Compound & Space group & System & Method & Remark & Anisotropic component (A∥ − A_iso)/2 of the ⁹¹Zr hyperfine tensor [MHz] \\
\hline
ordered Hf0.5Zr0.5O2 & Pc, No. 7 & O-site C next to Hf-site Sr (CO–SrHf), polar orthorhombic phase, Hf and Zr in alternate (001) planes, charge -1, spin 1/2, on the O site with 2 Hf and 1 Zr at a mean 2.11 Å, about C1 symmetry, nucleus: Zr with 7 O at 2.05 to 2.30 Å, 3.55 Å from the atom with the most spin & DD-PBE0 on HSE06 geometries & the isotropic part lacks core polarization & -1.31 \\
monoclinic ZrO2 & P21/c, No. 14 & Zr-site Sr next to Zr-site Ta (SrZr–TaZr), charge 0, spin 1/2, about C1 symmetry, nucleus: Zr with 7 O at 2.04 to 2.24 Å, 3.13 Å from the atom with the most spin & DFT-HSE06 & this charge is never the stable one; the isotropic part lacks core polarization & 0.18 \\